Simulation summary

orthorhombic ZnBeO2 (space group Pna2_1, orthorhombic), elements: metals by HSE06 -> minimum swap energy ΔE_swap over pairs of unlike atoms 0.98 eV
TiCu3 (space group Pmmn) by r2SCAN -> minimum swap energy ΔE_swap over pairs of unlike atoms 1.15 eV
rhombohedral Co4AlGe3 (space group R3, rhombohedral) by r2SCAN -> minimum swap energy ΔE_swap over pairs of unlike atoms 0.05 eV
hexagonal Sc5Sn3 (space group P6_3/mcm, hexagonal), elements: metals by r2SCAN -> minimum swap energy ΔE_swap over pairs of unlike atoms 3.71 eV
trigonal Ni8Zn (space group P-31m, trigonal), elements: metals by r2SCAN+rVV10 -> minimum swap energy ΔE_swap over pairs of unlike atoms -0.13 eV
tetragonal Ba3Sn2 (space group P4_32_12, tetragonal) by r2SCAN -> minimum swap energy ΔE_swap over pairs of unlike atoms 3.00 eV
tetragonal ThGa2 (space group I4_1/amd, tetragonal) by r2SCAN -> minimum swap energy ΔE_swap over pairs of unlike atoms 5.73 eV
YCu4Si3 (space group P4/mmm) by r2SCAN -> minimum swap energy ΔE_swap over pairs of unlike atoms 1.22 eV
Sc8Ni2Ru (space group C2/m) by r2SCAN -> minimum swap energy ΔE_swap over pairs of unlike atoms 0.44 eV
hexagonal Y7Rh3 (space group P6_3mc, hexagonal) by r2SCAN (remark: another defect is cheaper) -> minimum swap energy ΔE_swap over pairs of unlike atoms 2.54 eV
hexagonal KCuTe (space group P6_3/mmc, hexagonal) by r2SCAN (remark: another defect is cheaper) -> minimum swap energy ΔE_swap over pairs of unlike atoms 2.44 eV
cubic CdAl2Se4 (space group Fd-3m, cubic) by r2SCAN -> minimum swap energy ΔE_swap over pairs of unlike atoms 0.50 eV